Relaxed structures from a DFT study of interstitial C near the interface of SiO2 on the polar faces of 4H-SiC (model 3)

They can include metastable forms and reference structures, such as a clean host or a free molecule. Learned potentials proposed many of the starting structures, and made any amorphous part.

A periodic cell (C92H8O62Si119), relaxed in r2SCAN:
281
Lattice="11.0972 0 0 -0.4268 11.089 0 -0.2774 0.1456 26.3739" pbc="T T T"
C 4.104 4.479 0.589
C 3.248 7.467 0.567
C 0.016 0.033 0.731
C 8.009 0.769 0.653
C 5.007 1.506 0.679
C 1.938 2.164 0.73
C 10.107 2.992 0.707
C 7.113 3.746 0.654
C 1.132 5.201 0.723
C 6.289 6.69 0.739
C 5.485 9.627 0.657
C 9.274 5.947 0.77
C 0.31 8.154 0.771
C 8.486 8.964 0.8
C 2.394 10.391 0.826
Si 3.695 2.733 1.215
Si 2.843 5.721 1.245
Si 9.75 1.244 1.255
Si 6.715 2.009 1.289
Si 0.704 3.477 1.312
Si 8.826 4.222 1.3
Si 5.829 4.963 1.286
Si -0.128 6.436 1.345
Si 8.006 7.184 1.322
Si 4.988 7.922 1.279
Si 4.167 10.865 1.265
Si 2.005 8.638 1.355
Si 10.206 9.427 1.387
Si 7.15 10.165 1.35
Si 1.604 0.525 1.602
C 3.701 2.738 3.146
C 9.706 1.255 3.18
C 6.703 2 3.181
C 0.725 3.475 3.206
C 8.83 4.214 3.194
C 5.837 4.958 3.176
C 2.863 5.708 3.158
C -0.12 6.437 3.229
C 7.992 7.195 3.208
C 4.986 7.92 3.178
C 2.017 8.644 3.242
C 7.14 10.143 3.221
C 4.147 10.867 3.182
C 10.152 9.405 3.264
C 1.593 0.522 3.392
Si 6.277 0.277 3.833
Si 8.415 2.487 3.819
Si 5.415 3.234 3.804
Si 2.437 3.977 3.807
Si 10.542 4.711 3.836
Si 7.554 5.454 3.819
Si 4.562 6.194 3.813
Si 6.701 8.411 3.83
Si 3.72 9.147 3.843
Si 3.322 1.026 3.869
Si 0.288 1.77 3.887
Si 1.588 6.921 3.85
Si 9.701 7.674 3.857
Si 0.745 9.864 3.925
Si 8.853 10.633 3.852
C 6.276 0.271 5.73
C 8.411 2.487 5.72
C 5.422 3.234 5.708
C 2.442 3.972 5.713
C 10.548 4.708 5.727
C 7.556 5.453 5.717
C 4.568 6.194 5.712
C 1.59 6.925 5.742
C 9.695 7.671 5.747
C 6.7 8.406 5.725
C 3.719 9.15 5.741
C 8.839 10.627 5.743
C 3.308 1.02 5.758
C 0.297 1.761 5.768
C 0.738 9.877 5.798
Si 6.7 1.998 6.343
Si 8.84 4.217 6.34
Si 5.847 4.963 6.339
Si 1.589 0.528 6.39
Si 9.688 1.261 6.369
Si 3.723 2.747 6.358
Si 0.736 3.487 6.365
Si 2.868 5.693 6.353
Si -0.121 6.432 6.355
Si 7.984 7.178 6.356
Si 4.996 7.914 6.357
Si 2.02 8.645 6.392
Si 10.113 9.396 6.383
Si 7.131 10.126 6.362
Si 4.149 10.868 6.377
C 9.692 1.256 8.247
C 6.696 1.992 8.231
C 3.718 2.741 8.243
C 8.846 4.219 8.222
C 5.847 4.965 8.23
C 2.869 5.691 8.242
C -0.119 6.434 8.233
C 7.988 7.181 8.244
C 4.994 7.912 8.247
C 1.585 0.53 8.286
C 0.743 3.486 8.254
C 2.01 8.646 8.283
C 10.109 9.406 8.263
C 7.128 10.117 8.257
C 4.14 10.862 8.264
Si 7.133 3.726 8.832
Si 7.985 0.758 8.862
Si 4.982 1.502 8.882
Si 2.023 2.26 8.909
Si 10.127 2.98 8.859
Si 4.14 4.457 8.877
Si 1.164 5.214 8.883
Si 9.273 5.95 8.858
Si 6.283 6.694 8.877
Si 3.297 7.404 8.893
Si 0.273 8.161 8.871
Si 8.42 8.897 8.913
Si 5.419 9.63 8.897
Si 2.435 10.38 8.914
Si 10.541 11.124 8.913
C 7.983 0.748 10.739
C 10.134 2.975 10.738
C 7.138 3.725 10.7
C 9.288 5.951 10.741
C 0.237 8.163 10.742
C 4.971 1.487 10.777
C 2.031 2.271 10.818
C 4.143 4.451 10.77
C 1.166 5.222 10.781
C 6.285 6.708 10.77
C 3.282 7.397 10.794
C 8.435 8.894 10.834
C 5.418 9.625 10.796
C 2.417 10.375 10.827
C 10.536 11.139 10.826
Si 6.699 1.991 11.299
Si 8.859 4.221 11.297
Si 5.861 4.967 11.314
Si 1.926 8.623 11.317
Si 1.573 0.552 11.447
Si 9.652 1.281 11.416
Si 0.727 3.505 11.393
Si 2.873 5.661 11.448
Si -0.114 6.45 11.412
Si 8.012 7.143 11.428
Si 4.976 7.915 11.45
Si 7.136 10.118 11.403
Si 3.749 2.745 11.473
Si 10.142 9.426 11.498
Si 4.143 10.839 11.45
C 6.715 1.987 13.116
C 8.9 4.244 13.119
C 5.866 4.979 13.134
C 2.001 8.343 13.09
C 1.562 0.704 13.32
C 9.607 1.315 13.341
C 0.702 3.557 13.273
C -0.058 6.472 13.331
C 8.062 7.103 13.347
C 7.149 10.101 13.287
C 2.924 5.545 13.403
C 5.009 7.89 13.372
C 4.21 10.873 13.357
C 3.803 2.739 13.465
C 10.192 9.49 13.482
Si 6.349 0.332 13.827
Si 0.207 1.877 13.833
Si 3.346 1.007 13.949
Si 8.283 2.654 13.862
Si 5.65 3.293 13.906
Si 10.5 4.773 13.859
Si 7.55 5.263 13.88
Si 4.643 6.117 13.892
Si 6.785 8.33 13.877
Si 2.404 3.866 14.029
Si 1.707 6.786 13.959
Si 9.766 7.697 14.004
Si 8.796 10.676 13.985
C 2.212 9.254 14.096
Si 0.706 10.26 14.239
Si 4.01 9.218 14.312
C 7.178 3.73 15.117
O 6.509 0.502 15.454
O 0.073 1.971 15.452
O 10.204 4.896 15.488
O 4.856 5.943 15.507
H 9.769 7.644 15.485
O 6.918 8.2 15.502
O 3.341 0.811 15.573
O 1.855 7.105 15.585
O 8.561 10.738 15.627
O 2.045 3.703 15.672
O 4.551 9.196 15.865
O 0.698 10.522 15.891
H 7.192 3.723 16.203
Si 0.983 2.753 16.529
Si 7.239 11.124 16.49
Si 5.882 8.679 16.645
Si 2.285 0.288 16.684
Si 10.505 4.969 17.073
Si 4.792 6.04 17.107
Si 1.9 6.803 17.184
O 1.71 1.625 17.409
O 6.642 9.898 17.391
O 7.96 1.272 17.468
O -0.06 3.506 17.507
O 0.642 5.891 17.464
O 3.259 6.041 17.568
O 5.524 7.418 17.589
O 5.479 4.752 17.773
O 2.625 10.598 17.852
O 9.323 5.601 17.981
O 1.76 7.949 18.323
Si 7.639 1.687 18.976
O 7.068 3.195 19.072
Si 5.721 4.077 19.216
Si 9.609 6.3 19.439
O 10.496 7.67 19.439
Si 2.563 10.539 19.464
O 4.472 3.145 19.648
O 6.558 0.693 19.685
Si 0.908 8.225 19.692
O 9.034 1.606 19.792
O 3.842 9.622 19.889
O 1.157 9.824 19.904
O 8.159 6.687 20.012
O 3.058 0.928 20.129
O 5.941 5.244 20.309
O 10.387 5.167 20.318
O 5.877 7.888 20.509
Si 3.855 2.173 20.797
Si 6.75 6.559 20.779
Si 4.776 8.951 21.031
O 1.398 7.555 21.099
Si 6.301 0.61 21.298
Si 9.081 1.684 21.398
O 5.055 1.553 21.692
O 5.584 10.171 21.744
O 2.928 3.041 21.784
O 9.448 3.179 21.843
Si 10.355 4.508 21.794
O 10.14 0.637 22.007
O 7.627 1.235 21.985
O 3.807 8.155 22.037
O 2.854 5.69 22.089
Si 2.485 7.261 22.267
O 0.706 4.196 22.409
O 7.076 6.366 22.359
Si 2.305 4.264 22.623
O 9.626 5.577 22.741
O 8.711 9.617 23.241
Si 8.235 5.981 23.41
Si 9.486 11.029 23.44
O 2.006 7.578 23.824
O -0.144 10.974 24.111
O 2.682 4.193 24.212
O 8.634 7.257 24.3
Si 8.029 8.721 24.407
O 9.017 0.813 24.455
O 7.767 4.876 24.465
O 6.422 8.598 24.503
O 7.116 2.407 24.647
O 5.265 4.128 24.588
O 5.944 11.084 24.648
O 4.068 6.4 24.747
O 3.933 9.104 24.67
Si 3.145 7.72 25.029
Si 3.905 4.817 25.1
Si 7.575 0.972 25.175
Si 6.743 3.859 25.174
Si 5.361 9.659 25.175
Si 0.805 0.366 25.551
O 1.345 1.941 25.683
O 8.514 9.421 25.774
O 1.729 10.524 25.774
H 4.737 1.632 25.954
H 9.862 3.161 25.982
H 0.803 5.341 25.997
H 6.03 6.833 26.018
H 0.032 8.313 26.047
H 9.031 6.107 26.055

A periodic cell (C92H8O62Si119), relaxed in r2SCAN:
281
Lattice="11.0972 0 0 -0.4268 11.089 0 -0.2774 0.1456 26.3739" pbc="T T T"
C 4.132 4.491 0.591
C 3.282 7.48 0.575
C 0.046 0.047 0.732
C 8.041 0.785 0.653
C 5.038 1.52 0.681
C 1.967 2.178 0.736
C 10.137 3.006 0.71
C 7.143 3.758 0.66
C 1.163 5.215 0.726
C 6.322 6.703 0.741
C 5.518 9.641 0.659
C 9.308 5.959 0.773
C 0.341 8.167 0.775
C 8.519 8.979 0.802
C 2.424 10.404 0.825
Si 3.725 2.745 1.216
Si 2.874 5.733 1.249
Si 9.78 1.258 1.257
Si 6.746 2.021 1.293
Si 0.733 3.492 1.317
Si 8.857 4.236 1.304
Si 5.859 4.975 1.286
Si 8.04 7.197 1.321
Si 5.022 7.936 1.282
Si 7.183 10.181 1.35
Si 4.198 10.879 1.265
Si -0.096 6.449 1.35
Si 2.037 8.652 1.358
Si 10.238 9.441 1.391
Si 1.633 0.538 1.604
C 3.732 2.751 3.146
C 9.738 1.27 3.184
C 6.735 2.014 3.184
C 0.753 3.49 3.211
C 8.864 4.229 3.2
C 5.87 4.971 3.175
C 2.893 5.722 3.161
C -0.087 6.452 3.235
C 8.03 7.208 3.207
C 5.021 7.934 3.179
C 2.048 8.658 3.245
C 7.175 10.16 3.221
C 4.177 10.881 3.182
C 10.187 9.419 3.269
C 1.622 0.535 3.396
Si 6.309 0.291 3.833
Si 8.447 2.502 3.823
Si 5.445 3.248 3.804
Si 2.466 3.989 3.806
Si 10.574 4.729 3.847
Si 7.586 5.468 3.821
Si 4.595 6.205 3.808
Si 6.741 8.427 3.82
Si 3.752 9.161 3.842
Si 3.352 1.039 3.871
Si 0.319 1.785 3.892
Si 1.62 6.936 3.856
Si 9.738 7.689 3.863
Si 0.778 9.878 3.933
Si 8.889 10.647 3.857
C 6.307 0.286 5.73
C 8.443 2.506 5.725
C 5.449 3.246 5.706
C 2.47 3.981 5.708
C 10.582 4.734 5.745
C 7.587 5.468 5.72
C 4.601 6.205 5.702
C 6.749 8.424 5.707
C 3.752 9.162 5.74
C 3.336 1.033 5.759
C 0.327 1.778 5.773
C 1.625 6.941 5.751
C 9.735 7.688 5.756
C 0.773 9.89 5.812
C 8.879 10.643 5.751
Si 6.729 2.014 6.342
Si 8.872 4.237 6.349
Si 5.874 4.973 6.338
Si 2.9 5.696 6.341
Si 5.049 7.929 6.319
Si 1.617 0.545 6.399
Si 9.72 1.279 6.375
Si 3.748 2.76 6.36
Si 0.766 3.503 6.373
Si -0.082 6.46 6.383
Si 8.024 7.193 6.352
Si 2.054 8.659 6.404
Si 10.151 9.409 6.403
Si 7.167 10.143 6.354
Si 4.176 10.883 6.375
C 6.722 2.01 8.226
C 3.737 2.752 8.243
C 8.879 4.244 8.233
C 5.869 4.971 8.229
C 2.899 5.693 8.221
C 8.035 7.196 8.238
C 5.072 7.928 8.187
C 7.163 10.137 8.245
C 1.606 0.543 8.296
C 9.718 1.278 8.253
C 0.768 3.505 8.261
C -0.074 6.475 8.28
C 2.062 8.655 8.317
C 10.151 9.418 8.296
C 4.16 10.877 8.263
Si 7.163 3.743 8.835
Si 6.337 6.694 8.848
Si 3.396 7.405 8.784
Si 10.986 0.058 8.93
Si 8.009 0.779 8.857
Si 5.005 1.52 8.873
Si 2.042 2.276 8.919
Si 10.152 3.002 8.872
Si 4.159 4.461 8.901
Si 1.198 5.23 8.902
Si 9.316 5.974 8.881
Si 8.444 8.912 8.912
Si 5.45 9.648 8.863
Si 2.453 10.394 8.931
Si 0.336 8.201 8.952
C 3.613 7.131 10.591
C 7.99 0.768 10.731
C 7.166 3.743 10.699
C 6.37 6.681 10.733
C 10.956 0.08 10.847
C 4.994 1.494 10.758
C 2.028 2.305 10.832
C 10.141 2.996 10.755
C 4.156 4.389 10.798
C 1.175 5.226 10.792
C 9.339 5.983 10.766
C 8.41 8.911 10.83
C 5.419 9.638 10.755
C 2.412 10.48 10.832
C 0.231 8.258 10.874
Si 6.711 2.016 11.285
Si 8.879 4.252 11.314
Si 5.863 4.956 11.307
Si 9.645 1.307 11.431
Si 0.729 3.526 11.417
Si 8.047 7.148 11.438
C 2.579 7.492 11.431
Si 5.123 7.901 11.365
Si 7.125 10.147 11.386
Si 4.151 10.876 11.405
Si 1.562 0.619 11.461
Si 3.762 2.729 11.483
Si 2.872 5.635 11.514
Si -0.06 6.489 11.47
Si 10.066 9.473 11.53
Si 1.767 8.994 11.713
C 6.702 2.005 13.097
C 8.899 4.268 13.139
C 5.849 4.988 13.126
C 4.986 7.886 13.245
C 0.699 3.538 13.305
C 7.106 10.123 13.262
C 4.165 10.89 13.287
C 1.563 0.615 13.355
C 9.589 1.317 13.36
C -0.066 6.508 13.38
C 8.012 7.12 13.366
C 3.779 2.766 13.473
C 2.876 5.64 13.502
C 10.107 9.487 13.501
C 1.994 8.829 13.604
Si 6.295 0.347 13.778
Si 6.714 8.362 13.843
Si 3.329 1.024 13.944
Si 0.208 1.828 13.864
Si 8.268 2.669 13.865
Si 5.633 3.304 13.899
Si 10.508 4.784 13.892
Si 7.525 5.272 13.887
Si 4.627 6.13 13.88
Si 1.647 7.006 14.039
Si 9.701 7.698 14.023
Si 3.823 9.187 13.992
Si 8.736 10.684 14.008
Si 2.384 3.909 14.081
Si 0.72 10.06 14.185
C 7.153 3.736 15.115
O 6.404 0.565 15.397
O 0.056 1.89 15.479
O 10.212 4.87 15.525
O 4.899 5.975 15.491
H 9.697 7.657 15.506
O 6.69 8.271 15.468
O 3.372 0.815 15.565
O 4.217 9.138 15.615
O 8.42 10.707 15.641
O 2.023 3.638 15.711
O 1.748 7.172 15.692
O 0.867 10.334 15.824
H 7.162 3.73 16.201
Si 5.544 8.752 16.51
Si 7.073 11.127 16.462
Si 0.971 2.67 16.554
Si 2.342 0.205 16.652
Si 10.495 4.911 17.115
Si 4.725 6.057 17.086
Si 1.864 6.747 17.245
O 6.283 9.965 17.293
O 1.682 1.499 17.394
O 7.871 1.232 17.465
O -0.062 3.441 17.53
O 3.189 5.876 17.495
O 5.221 7.544 17.533
O 0.599 5.854 17.552
O 5.523 4.867 17.811
O 2.696 10.552 17.838
O 9.302 5.541 18.018
O 1.831 7.856 18.427
Si 7.596 1.678 18.972
O 7.048 3.195 19.047
Si 5.728 4.112 19.223
O 10.507 7.663 19.438
Si 9.621 6.287 19.45
Si 2.582 10.535 19.452
O 4.471 3.176 19.637
O 6.525 0.689 19.699
Si 0.915 8.218 19.728
O 9.001 1.595 19.775
O 3.842 9.621 19.922
O 1.163 9.828 19.867
O 8.176 6.688 20.032
O 3.074 0.938 20.093
O 10.416 5.174 20.341
O 5.971 5.232 20.36
O 5.887 7.886 20.518
Si 3.857 2.186 20.777
Si 6.769 6.565 20.803
Si 4.782 8.944 21.049
O 1.361 7.607 21.173
Si 6.286 0.609 21.314
Si 9.068 1.683 21.382
O 5.043 1.562 21.692
O 2.924 3.049 21.765
O 9.433 3.18 21.82
Si 10.36 4.497 21.807
O 5.579 10.169 21.768
O 10.144 0.65 21.991
O 7.622 1.23 21.987
O 2.816 5.697 22.093
O 3.816 8.135 22.051
Si 2.476 7.271 22.298
O 0.7 4.159 22.437
O 7.099 6.4 22.384
Si 2.301 4.259 22.626
O 9.638 5.563 22.76
O 8.75 9.631 23.243
Si 8.258 6 23.427
Si 9.514 11.05 23.432
O 2.021 7.589 23.859
O -0.114 11.009 24.102
O 2.706 4.192 24.21
O 8.681 7.276 24.307
Si 8.07 8.738 24.411
O 9.044 0.827 24.452
O 7.775 4.91 24.49
O 6.463 8.615 24.509
O 7.156 2.427 24.646
O 5.285 4.123 24.595
O 4.092 6.404 24.747
O 3.97 9.108 24.674
O 5.971 11.101 24.651
Si 3.179 7.728 25.042
Si 3.927 4.821 25.099
Si 7.606 0.988 25.174
Si 6.766 3.871 25.183
Si 5.396 9.672 25.177
Si 0.833 0.384 25.55
O 1.373 1.959 25.689
O 8.553 9.439 25.778
O 1.756 10.54 25.774
H 4.769 1.647 25.955
H 9.892 3.175 25.985
H 0.832 5.355 26.001
H 6.062 6.847 26.019
H 9.07 6.116 26.059
H 0.063 8.325 26.051

A periodic cell (C92H8O62Si119), relaxed in r2SCAN:
281
Lattice="11.0972 0 0 -0.4268 11.089 0 -0.2774 0.1456 26.3739" pbc="T T T"
C 4.112 4.488 0.587
C 3.263 7.477 0.575
C 0.027 0.045 0.723
C 8.016 0.78 0.651
C 5.018 1.516 0.678
C 1.948 2.175 0.727
C 10.114 3.005 0.703
C 7.121 3.757 0.657
C 1.142 5.214 0.719
C 6.297 6.701 0.742
C 5.498 9.636 0.66
C 9.283 5.959 0.776
C 0.321 8.166 0.767
C 8.496 8.979 0.804
C 2.406 10.4 0.817
Si 9.756 1.255 1.246
Si 3.705 2.742 1.213
Si 2.853 5.731 1.245
Si 6.724 2.02 1.291
Si 0.712 3.489 1.307
Si 8.833 4.234 1.301
Si 5.837 4.974 1.288
Si -0.118 6.449 1.343
Si 8.013 7.197 1.323
Si 5 7.934 1.287
Si 4.178 10.875 1.264
Si 2.017 8.65 1.354
Si 10.218 9.44 1.383
Si 7.159 10.178 1.355
Si 1.617 0.533 1.593
C 3.711 2.749 3.142
C 9.708 1.264 3.168
C 6.712 2.014 3.182
C 0.731 3.485 3.2
C 8.836 4.229 3.195
C 5.844 4.972 3.179
C 2.871 5.72 3.155
C -0.113 6.453 3.227
C 7.996 7.208 3.209
C 4.994 7.932 3.185
C 2.027 8.656 3.24
C 7.147 10.154 3.226
C 4.156 10.878 3.183
C 10.163 9.419 3.259
C 1.606 0.526 3.381
Si 6.286 0.291 3.836
Si 8.425 2.501 3.817
Si 5.422 3.248 3.806
Si 2.447 3.989 3.798
Si 10.547 4.727 3.83
Si 7.559 5.467 3.824
Si 4.568 6.206 3.817
Si 1.597 6.934 3.847
Si 6.705 8.423 3.837
Si 3.728 9.16 3.849
Si 3.331 1.039 3.868
Si 0.293 1.767 3.861
Si 9.705 7.691 3.851
Si 0.754 9.872 3.925
Si 8.862 10.642 3.851
C 6.286 0.29 5.731
C 0.296 1.741 5.724
C 8.423 2.507 5.72
C 5.427 3.25 5.71
C 2.448 3.984 5.698
C 10.557 4.73 5.722
C 7.558 5.469 5.727
C 4.569 6.207 5.718
C 1.596 6.941 5.738
C 9.69 7.695 5.736
C 6.699 8.418 5.735
C 3.724 9.165 5.749
C 8.847 10.635 5.743
C 3.314 1.036 5.76
C 0.747 9.88 5.8
Si 6.711 2.019 6.342
Si 0.735 3.458 6.296
Si 8.852 4.241 6.345
Si -0.123 6.475 6.339
Si 1.595 0.531 6.383
Si 9.695 1.269 6.359
Si 3.727 2.768 6.361
Si 5.845 4.977 6.352
Si 2.868 5.706 6.352
Si 7.988 7.195 6.362
Si 4.993 7.925 6.372
Si 2.027 8.653 6.404
Si 10.123 9.408 6.394
Si 7.138 10.14 6.36
Si 4.158 10.887 6.377
C 0.732 3.407 8.135
C 9.696 1.265 8.236
C 6.713 2.023 8.228
C 8.865 4.256 8.235
C 5.831 4.983 8.25
C 2.826 5.7 8.249
C -0.126 6.511 8.218
C 1.597 0.523 8.278
C 3.724 2.77 8.253
C 7.996 7.202 8.253
C 4.982 7.917 8.268
C 2.028 8.659 8.303
C 10.124 9.421 8.287
C 7.137 10.134 8.25
C 4.155 10.889 8.263
Si 1.052 5.149 8.681
Si 10.136 2.988 8.839
Si 7.146 3.762 8.838
Si 10.976 0.056 8.917
Si 7.995 0.778 8.851
Si 4.999 1.538 8.872
Si 2.034 2.249 8.888
Si 4.101 4.493 8.917
Si 9.303 5.993 8.884
Si 6.293 6.71 8.876
Si 3.276 7.403 8.941
Si 0.314 8.212 8.936
Si 8.428 8.918 8.916
Si 5.43 9.648 8.885
Si 2.455 10.385 8.915
C 1.013 4.782 10.402
C 8 0.779 10.726
C 10.143 2.971 10.731
C 7.187 3.781 10.705
C 10.976 0.107 10.834
C 5.017 1.546 10.759
C 2.107 2.153 10.809
C 4.127 4.5 10.84
C 9.354 6.041 10.784
C 6.321 6.724 10.762
C 8.446 8.931 10.838
C 5.451 9.664 10.775
C 2.485 10.379 10.812
C 3.326 7.445 10.875
C 0.311 8.374 10.863
Si 6.74 2.043 11.283
Si 8.931 4.282 11.307
Si 5.888 4.993 11.333
C 1.31 5.767 11.268
Si 1.63 0.494 11.443
Si 9.656 1.302 11.418
Si 0.79 3.297 11.369
Si 5.051 7.945 11.417
Si 7.153 10.161 11.393
Si 4.184 10.903 11.396
Si 3.771 2.763 11.483
Si 8.023 7.187 11.454
Si 2.06 8.709 11.511
Si 10.119 9.523 11.524
Si -0.152 6.749 11.562
Si 3.037 5.775 11.744
C 6.742 2.029 13.094
C 8.943 4.288 13.133
C 5.885 5.012 13.152
C 1.621 0.592 13.326
C 9.632 1.336 13.341
C 0.766 3.545 13.255
C 5.058 7.915 13.3
C 7.155 10.152 13.27
C 4.206 10.906 13.283
C 8.035 7.147 13.394
C 3.816 2.79 13.473
C -0.072 6.572 13.468
C 2.096 8.744 13.456
C 10.148 9.505 13.502
C 2.964 5.723 13.666
Si 6.336 0.37 13.775
Si 0.265 1.815 13.831
Si 3.373 1.034 13.933
Si 8.316 2.685 13.856
Si 5.679 3.32 13.908
Si 10.555 4.798 13.87
Si 7.572 5.29 13.898
Si 6.761 8.405 13.874
Si 4.73 6.183 13.981
Si 3.874 9.191 13.988
Si 8.786 10.715 14.014
Si 2.429 3.925 14.093
Si 1.665 7.046 14.124
Si 9.696 7.745 14.09
Si 0.807 10.013 14.087
C 7.21 3.747 15.119
O 6.436 0.603 15.392
O 0.099 1.868 15.442
O 10.297 4.844 15.514
O 6.734 8.354 15.503
O 3.418 0.843 15.557
O 5.117 6.011 15.559
H 9.64 7.749 15.573
O 4.235 9.171 15.626
O 8.458 10.761 15.647
O 2.049 3.618 15.708
O 1.002 10.252 15.733
O 1.7 7.291 15.754
H 7.228 3.74 16.204
Si 7.532 0.09 16.463
Si 1.001 2.63 16.538
Si 5.569 8.819 16.53
Si 2.396 0.163 16.61
Si 10.557 4.88 17.11
Si 4.81 6.122 17.131
Si 1.892 6.762 17.27
O 6.301 10.038 17.31
O 1.688 1.431 17.358
O 3.25 5.924 17.412
O 7.892 1.288 17.466
O -0.032 3.396 17.52
O 0.685 5.787 17.564
O 5.254 7.623 17.575
O 2.723 10.519 17.822
O 5.567 4.94 17.903
O 9.36 5.526 17.995
O 1.859 7.819 18.489
Si 7.607 1.695 18.983
O 7.059 3.21 19.089
Si 5.741 4.125 19.282
Si 9.624 6.269 19.44
O 10.508 7.647 19.433
Si 2.583 10.528 19.435
O 4.475 3.18 19.642
O 6.534 0.694 19.693
O 9.008 1.602 19.788
Si 0.907 8.216 19.751
O 1.158 9.828 19.849
O 3.838 9.619 19.928
O 8.16 6.655 19.989
O 3.071 0.94 20.062
O 10.402 5.163 20.352
O 5.975 5.208 20.456
O 5.88 7.871 20.518
Si 3.852 2.178 20.767
Si 6.779 6.564 20.817
Si 4.777 8.932 21.05
O 1.33 7.627 21.208
Si 6.283 0.599 21.306
Si 9.058 1.685 21.396
O 5.029 1.54 21.682
O 2.922 3.043 21.757
O 9.41 3.184 21.844
Si 10.352 4.49 21.82
O 5.586 10.157 21.759
O 10.132 0.649 21.999
O 7.609 1.228 21.989
O 3.806 8.124 22.049
O 2.789 5.696 22.087
Si 2.462 7.27 22.31
O 0.694 4.132 22.431
O 7.146 6.454 22.391
Si 2.293 4.249 22.621
O 9.658 5.566 22.785
O 8.73 9.623 23.243
Si 8.277 6.009 23.446
Si 9.496 11.042 23.435
O 2.007 7.586 23.868
O -0.131 10.996 24.099
O 2.698 4.186 24.203
O 8.69 7.278 24.34
Si 8.055 8.735 24.417
O 9.026 0.823 24.452
O 7.764 4.908 24.482
O 6.448 8.603 24.511
O 7.139 2.424 24.646
O 5.274 4.126 24.588
O 5.955 11.092 24.646
O 4.077 6.401 24.746
O 3.957 9.103 24.673
Si 3.166 7.725 25.048
Si 3.913 4.818 25.097
Si 7.585 0.983 25.173
Si 6.752 3.871 25.179
Si 5.382 9.664 25.178
Si 0.817 0.378 25.544
O 1.357 1.953 25.679
O 8.522 9.453 25.78
O 1.742 10.534 25.765
H 4.749 1.641 25.953
H 9.865 3.177 25.978
H 0.813 5.357 25.994
H 6.034 6.845 26.021
H 0.045 8.325 26.043
H 9.04 6.119 26.062
